{"compound": "Ti6Co5Ir", "space_group": "Immm", "method": "PBEsol", "net magnetic moment [μB per atom]": 0.40}
{"compound": "Co2TiCu2", "space_group": "R-3m", "method": "PBEsol", "net magnetic moment [μB per atom]": 0.06}
{"compound": "Cu4 Sc3", "space_group": "I4/mmm, no. 139", "system": "(001) biaxial strain, ε = -0.8%", "method": "HISS", "net magnetic moment [μB per atom]": 0.14}
{"compound": "FeCo9Ni2", "space_group": "P3m1", "method": "LDA", "net magnetic moment [μB per atom]": 1.44}
{"compound": "F1 H1 Ni1 O1", "space_group": "R3m, no. 160", "system": "moments at tetrahedral angles", "method": "PBEsol", "net magnetic moment [μB per atom]": 0.00}
{"compound": "In2 Pu1", "space_group": "Cmmm, no. 65", "system": "(100) biaxial strain, ε = +1.5%", "method": "HSEsol", "remark": "not the ground state", "net magnetic moment [μB per atom]": 0.00}
{"compound": "Cr1 Ir6 Ta1", "space_group": "P4/mmm, no. 123", "method": "PBEsol", "net magnetic moment [μB per atom]": 0.15}
{"compound": "Ti5Ru3", "space_group": "Im-3m", "method": "HSE06", "net magnetic moment [μB per atom]": 0.39}
{"compound": "Co1 Pd2 Zr1", "space_group": "P4/mmm, no. 123", "method": "SCAN+rVV10", "net magnetic moment [μB per atom]": 0.20}
{"compound": "LuNi₂ Laves phase", "space_group": "Fd3̄m, no. 227", "system": "keeping the PuNi₂ lattice", "method": "r2SCAN", "net magnetic moment [μB per atom]": 0.00}
{"compound": "Co2 Pd3 Pt3", "space_group": "Fmmm, no. 69", "method": "HISS", "remark": "not the ground state", "net magnetic moment [μB per atom]": 0.23}
{"compound": "Co1 Cu2 Pt2", "space_group": "P3̄m1, no. 164", "method": "PBEsol+SOC", "net magnetic moment [μB per atom]": 0.41}
{"compound": "Cu1 Ga2 In2 O8 Zn1", "space_group": "Pm, no. 6", "system": "uniaxial strain ε = +2% along [010]", "method": "PBEsol", "net magnetic moment [μB per atom]": 0.07}
{"compound": "Fe1 Ge1 Pb1", "space_group": "Pbcm, no. 57", "method": "PBEsol", "net magnetic moment [μB per atom]": 0.52}
{"compound": "Mo1 Te4 V1", "space_group": "P3̄m1, no. 164", "system": "(0001) biaxial strain, ε = -2%", "method": "r2SCAN+rVV10", "net magnetic moment [μB per atom]": 0.17}
{"compound": "Ce1 Co1 Sb2", "space_group": "P4/nmm, no. 129", "method": "mBEEF", "net magnetic moment [μB per atom]": 0.47}
{"compound": "Ca2MnSbO6", "space_group": "C2/m", "system": "+3.6% shear strain between [001] and [010]", "method": "HSE06", "remark": "not the ground state", "net magnetic moment [μB per atom]": 0.40}
{"compound": "Co2 Si2 U1", "space_group": "Fmmm, no. 69", "system": "(001) biaxial strain, ε = +3%", "method": "r2SCAN", "net magnetic moment [μB per atom]": 0.32}
{"compound": "Pr1 Rb1 Te2", "space_group": "R3̄m, no. 166", "method": "PBEsol", "net magnetic moment [μB per atom]": 0.50}
{"compound": "Mn1 Pd5 Si1", "space_group": "P4/mmm, no. 123", "method": "MS1", "net magnetic moment [μB per atom]": 0.59}
{"compound": "Cu3 O4 Sn1", "space_group": "Pc, no. 7", "method": "HSE06", "net magnetic moment [μB per atom]": 0.13}
{"compound": "Sc4Mn2Fe2Si3Ge", "space_group": "Pm", "system": "+1.5% biaxial strain in the (010) plane", "method": "PBEsol", "net magnetic moment [μB per atom]": 0.40}
{"compound": "Bi2 Co1 Fe1 O8", "space_group": "Cmmm, no. 65", "system": "(100) biaxial strain, ε = +0.75%", "method": "PBEsol", "net magnetic moment [μB per atom]": 0.36}
{"compound": "Co2 Fe3 Pd2", "space_group": "I4mm, no. 107", "method": "PBEsol", "net magnetic moment [μB per atom]": 1.75}
{"compound": "HfTiCoIn", "space_group": "P4mm", "method": "SOGGA", "net magnetic moment [μB per atom]": 0.09}
{"compound": "Co3 Fe2 Re3", "space_group": "Pm, no. 6", "method": "HISS", "net magnetic moment [μB per atom]": 0.63}
{"compound": "Sc2MnAgC", "space_group": "P4/mmm", "system": "+2.25% shear strain between [001] and [110]", "method": "r2SCAN", "net magnetic moment [μB per atom]": 0.00}
{"compound": "C1 Cr4 Cu2 N1", "space_group": "Pmm2, no. 25", "method": "PBEsol", "net magnetic moment [μB per atom]": 0.01}
{"compound": "P1 Rh1 Sm1", "space_group": "I4₁md, no. 109", "method": "HSE12s", "net magnetic moment [μB per atom]": 1.70}
{"compound": "B2 Pu1 Ru3", "space_group": "P6/mmm, no. 191", "method": "MS-PBEl", "net magnetic moment [μB per atom]": 0.67}
{"compound": "CaMnCl6", "space_group": "R-3", "method": "PBEsol", "net magnetic moment [μB per atom]": 0.38}
{"compound": "Mn5Ir", "space_group": "Cmmm", "method": "LDA", "net magnetic moment [μB per atom]": 0.00}